First-principles data

r2SCAN, from the optical spectrum run on perovskite MoCaO3 finished: intraband plasma energy ħω_p = 2.34 eV
r2SCAN, from the optical spectrum run on Be5Cu5Pd2 (P4/nmm) finished: intraband plasma energy ħω_p = 7.90 eV
r2SCAN, from the optical spectrum run on Ga2Pt2Ca3 (Pbcm) finished: intraband plasma energy ħω_p = 2.19 eV
r2SCAN, from the optical spectrum run on CuLi3S8 (P21212) finished: intraband plasma energy ħω_p = 2.82 eV
r2SCAN, from the optical spectrum run on Li3Y13O10N6 (R3m) finished: intraband plasma energy ħω_p = 3.08 eV
r2SCAN, from the optical spectrum run on SnPd2Mg (Fm-3m) finished: intraband plasma energy ħω_p = 7.56 eV
r2SCAN, from the optical spectrum run on Al5Pd2AgO10H2 (R-3m) finished: intraband plasma energy ħω_p = 2.65 eV
r2SCAN, from the optical spectrum run on Pb3InCa4 (Im-3m) finished: intraband plasma energy ħω_p = 6.48 eV
r2SCAN, from the optical spectrum run on ordered Ba0.5Sr0.5Si2 (P-3m1) finished: intraband plasma energy ħω_p = 3.04 eV
r2SCAN, from the optical spectrum run on V2Ta6LaSr7O24 (R32), wavelength: 555, thickness: 200 finished: intraband plasma energy ħω_p = 2.18 eV
r2SCAN, from the optical spectrum run on WK6Rb6O6 (R-3) finished: intraband plasma energy ħω_p = 2.02 eV
r2SCAN, from the optical spectrum run on Sc2SbBr2 (P-3m1) finished: intraband plasma energy ħω_p = 2.82 eV
r2SCAN, from the optical spectrum run on Li2Ti3O6 (I41/amd) finished: intraband plasma energy ħω_p = 3.60 eV
r2SCAN, from the optical spectrum run on Li12Ca2La2Te3 (R-3m) finished: intraband plasma energy ħω_p = 2.43 eV
r2SCAN, from the optical spectrum run on Nb3TiS8 (P2/m) finished: intraband plasma energy ħω_p = 2.82 eV
r2SCAN, from the optical spectrum run on Cu5Zn2Al5 (R-3m) finished: intraband plasma energy ħω_p = 7.04 eV
r2SCAN, from the optical spectrum run on BaLiO (P4/nmm) finished: intraband plasma energy ħω_p = 2.38 eV
r2SCAN, from the optical spectrum run on Al4GaAg (Cmcm) finished: intraband plasma energy ħω_p = 7.22 eV
r2SCAN, from the optical spectrum run on ZnAl2Zr7N11 (P31m), wavelength: 555, thickness: 200 finished: intraband plasma energy ħω_p = 2.16 eV
r2SCAN, from the optical spectrum run on C14 Ni3Ta2Si finished: intraband plasma energy ħω_p = 3.42 eV
r2SCAN, from the optical spectrum run on Hf12MgLi3N16 (Immm) finished: intraband plasma energy ħω_p = 5.10 eV
r2SCAN, from the optical spectrum run on C17H50Br (P1) finished: intraband plasma energy ħω_p = 0.96 eV
r2SCAN, from the optical spectrum run on Cu3CsSeS2 (P42/mmc) finished: intraband plasma energy ħω_p = 2.66 eV
PBEsol, from the optical spectrum run on Li5Ge3Sb (Amm2), wavelength: 633, thickness: 10 finished: intraband plasma energy ħω_p = 5.79 eV